Calculated properties

DFT (r2SCAN) run on CaRh3Ge2 (Imma, no. 74) finished: ρ = 8.08 g cm⁻³, energy above the convex hull of competing phases = -1 meV per atom, crystal binding energy relative to isolated atoms = 5.13 eV atom⁻¹, density of states at the Fermi level = 0.36 per eV per atom
DFT (PBEsol) run on cubic Laves phase TaCr2 finished: bulk elastic modulus = 262 GPa
hybrid DFT (HSE06) run on pseudobrookite Ga2TiO5 finished: heat of formation = -2.39 eV atom⁻¹
DFT (r2SCAN) run on CuMg13HfTaMo4N20 (P2_1, no. 4) finished: bulk elastic modulus = 126 GPa
the study of adsorption in HSE06 (starting from r2SCAN's structures) run on Bi3Al5O12 (Ia-3d), (110) surface finished: OH adsorption energy (HSE06) = 1.07 eV
r2SCAN+rVV10 run on ZrTiO4 (100) surface (I-4m2, no. 119) finished: surface energy γ = 1.05 J/m²
DFT (r2SCAN) run on CaTeF6 (331) surface (Fm-3m, no. 225) finished: surface energy γ = 0.23 J/m²
r2SCAN+rVV10 run on W3Se4 (R-3, no. 148) finished: net magnetic moment μ = 0.00 μ_B/atom